{"compound": "tetragonal GeHfY", "space_group": "I4/mmm, No. 139", "method": "r²SCAN", "Bader partial charge averaged over Y sites [e]": 1.54, "Bader partial charge averaged over Hf sites [e]": 0.64, "Bader partial charge averaged over Ge sites [e]": -2.17}